{"formula": "amorphous Al2O3 MIM capacitor with Ru(0001) electrodes", "case": "Ru atom (bonded to 9 Ru at 2.54 to 2.78 Å and 2 Al at 2.61 to 3.08 Å; in the electrode's outer plane) in a stack", "xc": "r2SCAN ΔSCF", "remark": "atoms' shifts narrowly missed their lab check; one small model of the interface; the stack has a lower, rebuilt form", "Ru 3d BE shift vs. RuO4(g) (solid from EF, gas from E_vac) [eV]": -15.57, "Ru 3d core-level shift relative to the mean binding energy inside the electrode [eV]": -0.43}